With RPBE against the same mixture, we obtain for rhombohedral potassium hexafluoroarsenate (compare: mixture) a RPBE energy relative to the mixture of competing phases of -190 meV atom⁻¹.